Relaxed structures from a DFT study of the N-terminated rock-salt TaN(111) / MnP-type NiSi(010) junction

They can include metastable forms and reference structures, such as a clean host or a free molecule. Learned potentials proposed many of the starting structures, and made any amorphous part.

The stack (40 N, 41 Ni, 41 Si and 40 Ta atoms), relaxed in r2SCAN under constraints:
162
Lattice="5.4775 0 0 0 15.4389 0 0 0 34" pbc="T T F"
Ta 3.526 0 6.5
Ta 0.788 1.544 6.5
Ta 3.526 3.088 6.5
Ta 0.788 4.632 6.5
Ta 3.526 6.176 6.5
Ta 0.788 7.719 6.5
Ta 3.526 9.263 6.5
Ta 0.788 10.807 6.5
Ta 3.526 12.351 6.5
Ta 0.788 13.895 6.5
N 1.716 0 7.76
N 4.455 1.544 7.76
N 1.716 3.088 7.76
N 4.455 4.632 7.76
N 1.716 6.176 7.76
N 4.455 7.719 7.76
N 1.716 9.263 7.76
N 4.455 10.807 7.76
N 1.716 12.351 7.76
N 4.455 13.895 7.76
Ta 5.384 0 9.019
Ta 2.645 1.544 9.019
Ta 5.384 3.088 9.019
Ta 2.645 4.632 9.019
Ta 5.384 6.176 9.019
Ta 2.645 7.719 9.019
Ta 5.384 9.263 9.019
Ta 2.645 10.807 9.019
Ta 5.384 12.351 9.019
Ta 2.645 13.895 9.019
N 3.661 3.022 10.235
N 0.618 1.584 10.344
N 3.686 6.275 10.282
N 0.692 7.689 10.333
N 3.699 9.099 10.29
N 0.647 10.812 10.299
N 3.698 12.511 10.272
N 0.677 13.89 10.313
N 3.724 15.432 10.306
N 0.597 4.601 10.357
Ta 1.77 0.044 11.296
Ta 1.775 9.301 11.313
Ta 1.787 12.31 11.323
Ta 1.783 3.1 11.404
Ta 1.784 6.077 11.363
Ta 4.225 10.812 11.442
Ta 4.201 4.615 11.575
Ta 4.278 1.588 11.742
Ta 4.391 7.679 11.828
Ta 4.376 13.946 11.774
N 2.473 7.711 12.733
N 5.4 9.313 12.718
N 2.508 10.777 12.739
N 5.386 12.307 12.686
N 2.465 13.93 12.716
N 5.464 0.047 12.769
N 2.428 1.546 12.831
N 5.316 3.127 12.839
N 5.365 6.075 12.812
N 2.391 4.601 12.875
Ta 3.447 12.341 14.043
Ta 0.756 7.734 14.135
Ta 3.479 9.278 14.136
Ta 0.768 10.824 14.087
Ta 0.765 13.852 14.107
Ta 0.75 1.536 14.216
Ta 3.374 3.078 14.243
Ta 3.398 6.17 14.185
Ta 3.476 15.405 14.174
Ta 0.697 4.621 14.31
N 2.555 7.787 15.236
N 2.548 10.798 15.199
N 2.579 13.842 15.213
N 2.557 1.452 15.341
N 5.4 9.337 15.331
N 5.196 12.336 15.294
N 2.477 4.641 15.382
N 5.207 6.332 15.409
N 5.435 15.341 15.373
N 5.155 2.947 15.499
Si 0.657 9.528 16.936
Si 4.503 12.314 16.932
Ni 2.923 0.671 17.042
Si 4.535 2.385 17.05
Si 4.602 6.8 16.997
Ni 2.308 13.393 17.033
Si 0.699 15.097 16.969
Ni 2.911 5.303 17.085
Ni 2.363 7.888 17.109
Ni 2.837 10.619 17.054
Ni 4.998 10.739 18.537
Ni 4.991 0.64 18.617
Si 1.672 6.326 18.64
Ni 0.193 8.065 18.589
Si 3.543 9.028 18.582
Si 1.641 11.699 18.551
Ni 0.215 13.447 18.553
Si 3.557 14.342 18.562
Si 1.701 1.436 18.691
Si 3.499 3.874 18.659
Ni 4.961 5.591 18.849
Ni 0.221 3.103 18.896
Ni 2.93 10.715 20.226
Si 4.465 12.407 20.23
Ni 2.283 13.297 20.233
Ni 2.942 0.392 20.349
Si 4.434 7.264 20.35
Ni 2.262 8.11 20.264
Si 0.749 9.807 20.25
Si 0.754 14.997 20.28
Si 4.418 2.085 20.411
Ni 2.296 2.967 20.359
Si 0.82 4.693 20.411
Ni 2.938 5.555 20.43
Si 1.726 11.667 21.944
Ni 4.998 0.464 22.009
Si 1.699 1.349 22.012
Ni 0.231 3.058 22.011
Si 3.527 3.937 22.028
Ni 5 5.659 22.018
Si 1.688 6.556 22.021
Ni 0.202 8.248 22.002
Si 3.485 9.114 21.951
Ni 5.014 10.799 21.959
Ni 0.205 13.353 21.96
Si 3.497 14.2 21.971
Ni 2.951 0.41 23.669
Si 4.448 2.107 23.669
Ni 2.266 2.983 23.669
Si 0.769 4.68 23.669
Ni 2.951 5.556 23.669
Si 4.448 7.253 23.669
Ni 2.266 8.129 23.669
Si 0.769 9.827 23.669
Ni 2.951 10.702 23.669
Si 4.448 12.4 23.669
Ni 2.266 13.275 23.669
Si 0.769 14.973 23.669
Ni 5.005 0.492 25.352
Si 1.709 1.367 25.352
Ni 0.212 3.065 25.352
Si 3.508 3.941 25.352
Ni 5.005 5.638 25.352
Si 1.709 6.514 25.352
Ni 0.212 8.211 25.352
Si 3.508 9.087 25.352
Ni 5.005 10.784 25.352
Si 1.709 11.66 25.352
Ni 0.212 13.358 25.352
Si 3.508 14.233 25.352
Ni 2.951 0.41 27.034
Si 4.448 2.107 27.034
Ni 2.266 2.983 27.034
Si 0.769 4.68 27.034
Ni 2.951 5.556 27.034
Si 4.448 7.253 27.034
Ni 2.266 8.129 27.034
Si 0.769 9.827 27.034
Ni 2.951 10.702 27.034
Si 4.448 12.4 27.034
Ni 2.266 13.275 27.034
Si 0.769 14.973 27.034

The stack (40 N, 41 Ni, 41 Si and 40 Ta atoms), relaxed in r2SCAN under constraints:
162
Lattice="5.4775 0 0 0 15.4389 0 0 0 34" pbc="T T F"
Ta 3.526 0 6.5
Ta 0.788 1.544 6.5
Ta 3.526 3.088 6.5
Ta 0.788 4.632 6.5
Ta 3.526 6.176 6.5
Ta 0.788 7.719 6.5
Ta 3.526 9.263 6.5
Ta 0.788 10.807 6.5
Ta 3.526 12.351 6.5
Ta 0.788 13.895 6.5
N 1.716 0 7.76
N 4.455 1.544 7.76
N 1.716 3.088 7.76
N 4.455 4.632 7.76
N 1.716 6.176 7.76
N 4.455 7.719 7.76
N 1.716 9.263 7.76
N 4.455 10.807 7.76
N 1.716 12.351 7.76
N 4.455 13.895 7.76
Ta 5.384 0 9.019
Ta 2.645 1.544 9.019
Ta 5.384 3.088 9.019
Ta 2.645 4.632 9.019
Ta 5.384 6.176 9.019
Ta 2.645 7.719 9.019
Ta 5.384 9.263 9.019
Ta 2.645 10.807 9.019
Ta 5.384 12.351 9.019
Ta 2.645 13.895 9.019
N 0.905 1.617 10.226
N 3.685 6.211 10.226
N 3.638 9.17 10.199
N 3.622 12.465 10.201
N 3.596 3.043 10.288
N 0.73 4.554 10.285
N 0.726 7.727 10.294
N 0.712 10.797 10.269
N 0.778 13.885 10.298
N 3.479 15.425 10.293
Ta 1.788 6.07 11.402
Ta 1.802 9.324 11.449
Ta 4.286 10.822 11.427
Ta 1.795 12.25 11.451
Ta 1.526 0.037 11.631
Ta 4.617 1.491 11.584
Ta 4.322 4.652 11.652
Ta 4.336 7.722 11.699
Ta 4.408 13.905 11.679
Ta 1.845 2.991 11.754
N 2.75 1.486 12.73
N 5.467 3.164 12.727
N 5.45 6.18 12.719
N 2.34 7.651 12.724
N 5.382 9.333 12.703
N 5.42 12.245 12.726
N 2.563 10.778 12.812
N 2.411 13.931 12.802
N 2.482 4.565 12.864
N 5.463 15.418 12.955
Ta 3.621 0.018 13.92
Ta 3.487 6.13 13.877
Ta 3.48 9.127 13.908
Ta 3.52 12.386 13.885
Ta 0.788 7.518 14.22
Ta 0.608 10.785 14.257
Ta 0.905 14.071 14.403
Ta 0.729 4.176 14.487
N 1.667 9.23 14.889
N 1.607 5.958 14.993
N 1.688 12.287 14.955
N 4.247 10.766 15.148
N 1.948 0.045 15.229
N 4.444 7.816 15.162
N 4.499 13.699 15.168
N 4.365 4.87 15.349
N 2.122 3.02 15.351
N 4.47 1.025 15.59
Ta 3.998 3.015 16.169
Ta 0.984 1.6 16.26
Ni 1.398 6.508 16.847
Si 5.094 8.043 16.823
Ni 1.748 9.145 16.82
Si 3.46 10.778 16.782
Ni 1.332 11.831 16.817
Si 3.578 5.57 16.898
Si 5.089 13.493 16.86
Si 3.483 0.53 16.993
Ni 1.785 4.053 17.031
Ni 1.758 14.404 16.968
Ni 3.953 9.26 18.41
Si 0.653 10.202 18.424
Ni 4.628 11.871 18.425
Si 2.349 2.415 18.486
Si 0.558 4.976 18.548
Ni 4.615 6.684 18.547
Si 2.406 7.616 18.483
Si 2.433 12.733 18.499
Ni 3.889 14.438 18.545
Si 0.564 15.424 18.536
Ni 4.598 1.673 18.628
Ni 3.865 4.124 18.627
Si 3.391 10.904 20.133
Si 3.326 0.637 20.212
Ni 1.175 1.502 20.245
Si 5.167 3.224 20.247
Si 3.322 5.781 20.212
Ni 1.172 6.652 20.216
Si 5.161 8.359 20.157
Ni 1.863 9.23 20.171
Ni 1.192 11.777 20.195
Si 5.163 13.468 20.181
Ni 1.844 14.357 20.187
Ni 1.838 4.069 20.272
Ni 4.596 1.581 21.88
Si 2.427 2.459 21.899
Ni 3.903 4.172 21.895
Si 0.596 5.055 21.895
Ni 4.588 6.757 21.875
Si 2.419 7.624 21.869
Ni 3.923 9.32 21.857
Si 0.621 10.174 21.86
Ni 4.596 11.875 21.862
Si 2.422 12.744 21.866
Ni 3.911 14.445 21.867
Si 0.612 15.308 21.874
Si 3.353 0.628 23.55
Ni 1.171 1.504 23.55
Si 5.152 3.201 23.55
Ni 1.856 4.077 23.55
Si 3.353 5.775 23.55
Ni 1.171 6.65 23.55
Si 5.152 8.348 23.55
Ni 1.856 9.223 23.55
Si 3.353 10.921 23.55
Ni 1.171 11.796 23.55
Si 5.152 13.494 23.55
Ni 1.856 14.37 23.55
Ni 4.595 1.586 25.233
Si 2.413 2.462 25.233
Ni 3.91 4.159 25.233
Si 0.615 5.035 25.233
Ni 4.595 6.732 25.233
Si 2.413 7.608 25.233
Ni 3.91 9.306 25.233
Si 0.615 10.181 25.233
Ni 4.595 11.879 25.233
Si 2.413 12.754 25.233
Ni 3.91 14.452 25.233
Si 0.615 15.327 25.233
Si 3.353 0.628 26.916
Ni 1.171 1.504 26.916
Si 5.152 3.201 26.916
Ni 1.856 4.077 26.916
Si 3.353 5.775 26.916
Ni 1.171 6.65 26.916
Si 5.152 8.348 26.916
Ni 1.856 9.223 26.916
Si 3.353 10.921 26.916
Ni 1.171 11.796 26.916
Si 5.152 13.494 26.916
Ni 1.856 14.37 26.916

The stack (40 N, 41 Ni, 41 Si and 40 Ta atoms), relaxed in r2SCAN under constraints:
162
Lattice="5.4775 0 0 0 15.4389 0 0 0 34" pbc="T T F"
Ta 3.526 0 6.5
Ta 0.788 1.544 6.5
Ta 3.526 3.088 6.5
Ta 0.788 4.632 6.5
Ta 3.526 6.176 6.5
Ta 0.788 7.719 6.5
Ta 3.526 9.263 6.5
Ta 0.788 10.807 6.5
Ta 3.526 12.351 6.5
Ta 0.788 13.895 6.5
N 1.716 0 7.76
N 4.455 1.544 7.76
N 1.716 3.088 7.76
N 4.455 4.632 7.76
N 1.716 6.176 7.76
N 4.455 7.719 7.76
N 1.716 9.263 7.76
N 4.455 10.807 7.76
N 1.716 12.351 7.76
N 4.455 13.895 7.76
Ta 5.384 0 9.019
Ta 2.645 1.544 9.019
Ta 5.384 3.088 9.019
Ta 2.645 4.632 9.019
Ta 5.384 6.176 9.019
Ta 2.645 7.719 9.019
Ta 5.384 9.263 9.019
Ta 2.645 10.807 9.019
Ta 5.384 12.351 9.019
Ta 2.645 13.895 9.019
N 3.597 9.279 10.124
N 0.867 1.574 10.213
N 3.668 6.237 10.232
N 3.646 12.311 10.226
N 3.471 0.012 10.312
N 3.591 3.02 10.264
N 0.711 4.537 10.265
N 0.778 7.762 10.286
N 0.786 10.811 10.309
N 0.646 13.928 10.29
Ta 1.757 6.074 11.356
Ta 1.906 9.265 11.539
Ta 1.76 12.451 11.457
Ta 4.586 1.515 11.613
Ta 4.278 4.63 11.587
Ta 4.316 7.842 11.568
Ta 4.33 10.72 11.58
Ta 1.454 -0.001 11.662
Ta 1.793 2.987 11.694
Ta 4.26 13.866 11.671
N 5.334 6.202 12.629
N 2.691 1.486 12.735
N 5.449 3.17 12.687
N 2.541 7.652 12.73
N 0.011 9.252 12.652
N 5.392 12.31 12.726
N 2.439 4.531 12.825
N 2.525 10.846 12.762
N 2.361 14.016 12.963
N 5.329 15.373 12.98
Ta 3.434 6.04 13.904
Ta 3.49 12.378 13.905
Ta 3.538 0.15 14.042
Ta 0.683 7.571 14.069
Ta 0.707 10.796 14.14
Ta 0.779 4.229 14.423
Ta 0.842 14.086 14.562
N 1.595 6.055 14.905
N 4.379 10.816 14.939
N 4.416 4.697 15.045
N 4.428 7.565 14.971
N 1.544 9.177 15.051
N 1.645 12.306 15.055
N 4.39 13.789 15.232
N 1.808 0.162 15.313
N 2.056 3.186 15.521
Ta 3.49 9.211 15.459
N 4.319 1.226 15.658
Ta 3.935 3.295 16.327
Ta 0.87 1.775 16.399
Ni 1.291 9.453 16.989
Ni 1.106 12.052 16.992
Si 4.876 13.647 16.977
Si 3.362 0.754 17.103
Ni 1.576 14.6 17.09
Ni 1.604 4.284 17.17
Si 2.983 6.034 17.536
Ni 0.944 6.906 17.455
Si 3.045 10.812 17.524
Si 4.79 8.579 17.569
Si 0.405 0.22 18.691
Si 2.133 2.62 18.653
Si 0.304 5.125 18.741
Ni 4.377 12.149 18.744
Si 2.15 13.019 18.712
Ni 3.714 14.66 18.676
Ni 4.405 1.89 18.797
Ni 3.642 4.33 18.847
Si 2.189 8.106 18.811
Si 0.459 10.514 18.787
Ni 4.387 6.919 19.005
Ni 3.772 9.62 19.336
Si 3.167 0.87 20.423
Si 4.915 13.788 20.428
Ni 1.634 14.633 20.422
Ni 0.99 1.728 20.454
Si 4.931 3.413 20.485
Ni 1.607 4.252 20.498
Si 3.097 5.941 20.548
Ni 0.994 6.809 20.481
Ni 0.941 12.101 20.504
Ni 1.664 9.546 20.598
Si 3.102 11.352 20.552
Si 5.122 8.536 20.659
Si 0.425 0.139 22.144
Ni 3.719 9.588 22.112
Ni 4.386 1.826 22.163
Si 2.199 2.678 22.16
Ni 3.699 4.372 22.175
Si 0.412 5.251 22.168
Ni 4.397 6.94 22.178
Si 2.223 7.843 22.154
Si 0.391 10.488 22.215
Ni 4.386 12.2 22.206
Si 2.192 13.071 22.178
Ni 3.712 14.739 22.155
Si 3.147 0.883 23.849
Ni 0.965 1.759 23.849
Si 4.946 3.456 23.849
Ni 1.65 4.332 23.849
Si 3.147 6.03 23.849
Ni 0.965 6.905 23.849
Si 4.946 8.603 23.849
Ni 1.65 9.478 23.849
Si 3.147 11.176 23.849
Ni 0.965 12.051 23.849
Si 4.946 13.749 23.849
Ni 1.65 14.625 23.849
Si 0.409 0.144 25.532
Ni 4.389 1.841 25.532
Si 2.207 2.717 25.532
Ni 3.704 4.414 25.532
Si 0.409 5.29 25.532
Ni 4.389 6.987 25.532
Si 2.207 7.863 25.532
Ni 3.704 9.561 25.532
Si 0.409 10.436 25.532
Ni 4.389 12.134 25.532
Si 2.207 13.009 25.532
Ni 3.704 14.707 25.532
Si 3.147 0.883 27.214
Ni 0.965 1.759 27.214
Si 4.946 3.456 27.214
Ni 1.65 4.332 27.214
Si 3.147 6.03 27.214
Ni 0.965 6.905 27.214
Si 4.946 8.603 27.214
Ni 1.65 9.478 27.214
Si 3.147 11.176 27.214
Ni 0.965 12.051 27.214
Si 4.946 13.749 27.214
Ni 1.65 14.625 27.214

One of the parted halves (40 N and 40 Ta atoms), relaxed in r2SCAN with the first 30 atoms held:
80
Lattice="5.4775 0 0 0 15.4389 0 0 0 34" pbc="T T F"
Ta 3.526 0 6.5
Ta 0.788 1.544 6.5
Ta 3.526 3.088 6.5
Ta 0.788 4.632 6.5
Ta 3.526 6.176 6.5
Ta 0.788 7.719 6.5
Ta 3.526 9.263 6.5
Ta 0.788 10.807 6.5
Ta 3.526 12.351 6.5
Ta 0.788 13.895 6.5
N 1.716 0 7.76
N 4.455 1.544 7.76
N 1.716 3.088 7.76
N 4.455 4.632 7.76
N 1.716 6.176 7.76
N 4.455 7.719 7.76
N 1.716 9.263 7.76
N 4.455 10.807 7.76
N 1.716 12.351 7.76
N 4.455 13.895 7.76
Ta 5.384 0 9.019
Ta 2.645 1.544 9.019
Ta 5.384 3.088 9.019
Ta 2.645 4.632 9.019
Ta 5.384 6.176 9.019
Ta 2.645 7.719 9.019
Ta 5.384 9.263 9.019
Ta 2.645 10.807 9.019
Ta 5.384 12.351 9.019
Ta 2.645 13.895 9.019
N 3.682 3.208 10.23
N 3.668 6.065 10.226
N 0.85 10.773 10.244
N 0.854 13.941 10.175
N 0.705 1.508 10.277
N 0.83 4.645 10.295
N 0.636 7.721 10.26
N 3.674 9.273 10.316
N 3.438 12.384 10.28
N 3.576 15.375 10.313
Ta 1.858 6.328 11.42
Ta 1.769 9.17 11.417
Ta 1.851 2.972 11.455
Ta 4.54 10.935 11.507
Ta 1.567 12.377 11.544
Ta 4.257 1.602 11.587
Ta 4.369 7.584 11.648
Ta 4.585 13.766 11.563
Ta 1.666 15.422 11.61
Ta 4.462 4.663 11.771
N 0.01 3.046 12.697
N 2.547 4.648 12.671
N 5.345 9.283 12.748
N 2.604 10.804 12.741
N 5.197 0.046 12.804
N 0.115 6.253 12.8
N 2.753 13.819 12.773
N 2.682 1.513 12.87
N 2.565 7.784 12.897
N 5.355 12.262 12.964
Ta 0.921 1.541 13.981
Ta 3.64 6.056 13.972
Ta 0.864 13.955 13.959
Ta 0.761 4.607 14.093
Ta 0.869 7.57 14.318
Ta 3.587 9.189 14.263
Ta 0.836 10.823 14.292
Ta 3.577 12.433 14.282
Ta 3.615 0.134 14.351
N 1.781 15.433 15.031
N 1.749 3.084 15.113
N 1.778 6.086 15.081
N 4.504 7.718 15.077
N 1.752 9.26 15.075
N 4.468 10.775 15.073
N 1.769 12.33 15.071
N 4.479 13.937 15.073
N 4.549 1.59 15.244
N 4.511 4.613 15.205
Ta 3.53 3.121 15.799

One of the parted halves (40 N and 40 Ta atoms), relaxed in r2SCAN with the first 30 atoms held:
80
Lattice="5.4775 0 0 0 15.4389 0 0 0 34" pbc="T T F"
Ta 3.526 0 6.5
Ta 0.788 1.544 6.5
Ta 3.526 3.088 6.5
Ta 0.788 4.632 6.5
Ta 3.526 6.176 6.5
Ta 0.788 7.719 6.5
Ta 3.526 9.263 6.5
Ta 0.788 10.807 6.5
Ta 3.526 12.351 6.5
Ta 0.788 13.895 6.5
N 1.716 0 7.76
N 4.455 1.544 7.76
N 1.716 3.088 7.76
N 4.455 4.632 7.76
N 1.716 6.176 7.76
N 4.455 7.719 7.76
N 1.716 9.263 7.76
N 4.455 10.807 7.76
N 1.716 12.351 7.76
N 4.455 13.895 7.76
Ta 5.384 0 9.019
Ta 2.645 1.544 9.019
Ta 5.384 3.088 9.019
Ta 2.645 4.632 9.019
Ta 5.384 6.176 9.019
Ta 2.645 7.719 9.019
Ta 5.384 9.263 9.019
Ta 2.645 10.807 9.019
Ta 5.384 12.351 9.019
Ta 2.645 13.895 9.019
N 0.93 1.422 10.242
N 0.865 4.692 10.187
N 0.897 7.616 10.219
N 0.915 10.931 10.248
N 0.859 13.896 10.153
N 3.487 3.164 10.32
N 3.48 6.146 10.319
N 3.392 9.254 10.313
N 3.499 12.393 10.305
N 3.515 15.402 10.307
Ta 4.539 1.587 11.42
Ta 4.512 10.758 11.425
Ta 1.543 3.079 11.477
Ta 4.528 7.807 11.451
Ta 1.469 9.263 11.475
Ta 4.619 4.618 11.593
Ta 4.635 13.898 11.564
Ta 1.569 6.124 11.702
Ta 1.635 12.489 11.66
Ta 1.653 15.308 11.651
N 2.647 1.559 12.736
N 2.593 10.777 12.738
N 2.684 4.595 12.781
N 5.069 6.264 12.831
N 2.605 7.754 12.76
N 5.257 12.206 12.849
N 2.819 13.895 12.824
N 5.291 0.139 12.855
N 5.322 2.986 12.875
N 5.276 9.307 12.866
Ta 0.735 4.71 13.969
Ta 0.823 13.884 13.953
Ta 0.744 7.591 14.065
Ta 0.672 1.53 14.348
Ta 3.411 3.082 14.264
Ta 3.424 9.262 14.253
Ta 0.696 10.828 14.311
Ta 3.47 12.422 14.261
Ta 3.457 15.377 14.26
Ta 3.509 6.151 14.357
N 1.649 9.257 15.038
N 1.695 0.043 15.091
N 4.365 1.547 15.132
N 1.666 3.072 15.06
N 4.401 4.586 15.07
N 1.706 6.189 15.099
N 4.387 7.756 15.07
N 4.369 10.79 15.102
N 1.699 12.288 15.099
N 4.447 13.897 15.073

One of the parted halves (42 Ni and 42 Si atoms), relaxed in r2SCAN with the first 36 atoms held:
84
Lattice="5.4775 0 0 0 15.4389 0 0 0 34" pbc="T T F"
Si 3.353 0.628 23.55
Ni 1.171 1.504 23.55
Si 5.152 3.201 23.55
Ni 1.856 4.077 23.55
Si 3.353 5.775 23.55
Ni 1.171 6.65 23.55
Si 5.152 8.348 23.55
Ni 1.856 9.223 23.55
Si 3.353 10.921 23.55
Ni 1.171 11.796 23.55
Si 5.152 13.494 23.55
Ni 1.856 14.37 23.55
Ni 4.595 1.586 25.233
Si 2.413 2.462 25.233
Ni 3.91 4.159 25.233
Si 0.615 5.035 25.233
Ni 4.595 6.732 25.233
Si 2.413 7.608 25.233
Ni 3.91 9.306 25.233
Si 0.615 10.181 25.233
Ni 4.595 11.879 25.233
Si 2.413 12.754 25.233
Ni 3.91 14.452 25.233
Si 0.615 15.327 25.233
Si 3.353 0.628 26.916
Ni 1.171 1.504 26.916
Si 5.152 3.201 26.916
Ni 1.856 4.077 26.916
Si 3.353 5.775 26.916
Ni 1.171 6.65 26.916
Si 5.152 8.348 26.916
Ni 1.856 9.223 26.916
Si 3.353 10.921 26.916
Ni 1.171 11.796 26.916
Si 5.152 13.494 26.916
Ni 1.856 14.37 26.916
Si 3.285 0.659 16.899
Si 5.223 3.23 16.902
Si 3.281 5.807 16.902
Si 5.22 8.379 16.898
Si 3.284 10.949 16.9
Si 5.224 13.524 16.901
Ni 1.168 1.481 16.967
Ni 1.859 4.056 16.969
Ni 1.167 6.631 16.968
Ni 1.86 9.2 16.966
Ni 1.169 11.774 16.967
Ni 1.861 14.349 16.967
Ni 4.584 1.587 18.534
Si 2.412 2.48 18.515
Ni 3.921 4.162 18.531
Si 0.615 5.056 18.515
Ni 4.583 6.735 18.534
Si 2.411 7.628 18.517
Ni 3.922 9.307 18.535
Si 0.616 10.2 18.514
Ni 4.584 11.88 18.531
Si 2.412 12.774 18.514
Ni 3.923 14.454 18.532
Si 0.617 15.347 18.515
Si 3.342 0.634 20.19
Ni 1.17 1.505 20.221
Si 5.162 3.208 20.19
Ni 1.857 4.079 20.22
Si 3.343 5.781 20.19
Ni 1.171 6.651 20.222
Si 5.163 8.354 20.192
Ni 1.857 9.225 20.221
Si 3.343 10.928 20.189
Ni 1.17 11.797 20.219
Si 5.163 13.5 20.19
Ni 1.858 14.37 20.221
Ni 4.592 1.596 21.872
Si 2.422 2.463 21.882
Ni 3.912 4.169 21.872
Si 0.604 5.034 21.883
Ni 4.593 6.742 21.873
Si 2.423 7.61 21.883
Ni 3.912 9.316 21.873
Si 0.605 10.182 21.883
Ni 4.592 11.889 21.872
Si 2.422 12.755 21.882
Ni 3.912 14.461 21.873
Si 0.605 15.328 21.883

The stack (40 N, 41 Ni, 41 Si and 40 Ta atoms), relaxed in r2SCAN under constraints:
162
Lattice="5.4775 0 0 0 15.4389 0 0 0 34" pbc="T T F"
Ta 3.526 0 6.5
Ta 0.788 1.544 6.5
Ta 3.526 3.088 6.5
Ta 0.788 4.632 6.5
Ta 3.526 6.176 6.5
Ta 0.788 7.719 6.5
Ta 3.526 9.263 6.5
Ta 0.788 10.807 6.5
Ta 3.526 12.351 6.5
Ta 0.788 13.895 6.5
N 1.716 0 7.76
N 4.455 1.544 7.76
N 1.716 3.088 7.76
N 4.455 4.632 7.76
N 1.716 6.176 7.76
N 4.455 7.719 7.76
N 1.716 9.263 7.76
N 4.455 10.807 7.76
N 1.716 12.351 7.76
N 4.455 13.895 7.76
Ta 5.384 0 9.019
Ta 2.645 1.544 9.019
Ta 5.384 3.088 9.019
Ta 2.645 4.632 9.019
Ta 5.384 6.176 9.019
Ta 2.645 7.719 9.019
Ta 5.384 9.263 9.019
Ta 2.645 10.807 9.019
Ta 5.384 12.351 9.019
Ta 2.645 13.895 9.019
N 3.573 0 10.279
N 0.835 1.544 10.279
N 3.573 3.088 10.279
N 0.835 4.632 10.279
N 3.573 6.176 10.279
N 0.835 7.719 10.279
N 3.573 9.263 10.279
N 0.835 10.807 10.279
N 3.573 12.351 10.279
N 0.835 13.895 10.279
Ta 1.763 0 11.539
Ta 4.502 1.544 11.539
Ta 1.763 3.088 11.539
Ta 4.502 4.632 11.539
Ta 1.763 6.176 11.539
Ta 4.502 7.719 11.539
Ta 1.763 9.263 11.539
Ta 4.502 10.807 11.539
Ta 1.763 12.351 11.539
Ta 4.502 13.895 11.539
N 5.431 0 12.799
N 2.692 1.544 12.799
N 5.431 3.088 12.799
N 2.692 4.632 12.799
N 5.431 6.176 12.799
N 2.692 7.719 12.799
N 5.431 9.263 12.799
N 2.692 10.807 12.799
N 5.431 12.351 12.799
N 2.692 13.895 12.799
Ta 3.604 3.101 13.993
Ta 3.609 12.408 14.048
Ta 0.894 13.889 13.968
Ta 3.621 15.379 13.995
Ta 0.906 4.67 14.072
Ta 0.97 7.711 14.084
Ta 3.623 9.152 14.137
Ta 0.819 10.825 14.131
Ta 0.769 1.525 14.225
Ta 3.703 6.333 14.237
N 1.791 0.008 15.004
N 1.799 3.058 15.006
N 1.781 12.36 15.036
N 1.86 6.162 15.147
N 1.795 9.328 15.128
N 4.415 1.491 15.226
N 4.601 4.51 15.248
N 4.425 10.864 15.233
N 4.627 13.904 15.203
N 4.702 7.848 15.425
Ni 1.528 0.188 16.892
Si 3.659 1.276 16.857
Ni 1.95 2.918 16.915
Si 5.221 4.039 16.869
Ni 1.47 5.491 16.902
Ni 1.474 10.118 16.894
Si 3.67 11.109 16.855
Ni 2.069 12.827 16.882
Si 5.361 13.92 16.855
Si 5.375 8.394 16.988
Ni 4.858 0.083 18.42
Si 0.832 11.888 18.433
Ni 4.156 12.786 18.432
Si 2.723 14.54 18.405
Si 0.845 1.784 18.455
Ni 4.163 2.749 18.462
Si 2.65 4.455 18.497
Si 0.893 6.868 18.545
Ni 4.87 10.16 18.503
Si 2.672 9.349 18.57
Ni 4.847 5.208 18.732
Ni 4.166 7.693 18.797
Ni 1.441 0.092 20.111
Si 3.613 0.997 20.125
Ni 2.093 12.949 20.113
Si 5.392 13.834 20.101
Ni 2.104 2.691 20.169
Si 5.409 3.53 20.221
Ni 2.078 7.829 20.241
Ni 1.436 10.413 20.235
Si 3.616 11.241 20.158
Ni 1.417 5.237 20.318
Si 3.533 6.097 20.296
Si 5.444 8.717 20.295
Si 0.876 1.685 21.839
Si 0.876 12.044 21.85
Ni 4.168 12.888 21.833
Si 2.645 14.574 21.825
Ni 4.831 15.437 21.833
Ni 4.166 2.549 21.879
Si 2.682 4.245 21.907
Ni 4.842 5.137 21.9
Si 0.841 6.861 21.909
Ni 4.143 7.74 21.885
Si 2.677 9.451 21.893
Ni 4.853 10.34 21.889
Ni 1.419 0.097 23.549
Si 3.601 0.973 23.549
Ni 2.104 2.671 23.549
Si 5.4 3.546 23.549
Ni 1.419 5.244 23.549
Si 3.601 6.119 23.549
Ni 2.104 7.817 23.549
Si 5.4 8.692 23.549
Ni 1.419 10.39 23.549
Si 3.601 11.266 23.549
Ni 2.104 12.963 23.549
Si 5.4 13.839 23.549
Ni 4.843 0.015 25.231
Si 0.862 1.713 25.231
Ni 4.158 2.588 25.231
Si 2.661 4.286 25.231
Ni 4.843 5.161 25.231
Si 0.862 6.859 25.231
Ni 4.158 7.735 25.231
Si 2.661 9.432 25.231
Ni 4.843 10.308 25.231
Si 0.862 12.005 25.231
Ni 4.158 12.881 25.231
Si 2.661 14.578 25.231
Ni 1.419 0.097 26.913
Si 3.601 0.973 26.913
Ni 2.104 2.671 26.913
Si 5.4 3.546 26.913
Ni 1.419 5.244 26.913
Si 3.601 6.119 26.913
Ni 2.104 7.817 26.913
Si 5.4 8.692 26.913
Ni 1.419 10.39 26.913
Si 3.601 11.266 26.913
Ni 2.104 12.963 26.913
Si 5.4 13.839 26.913
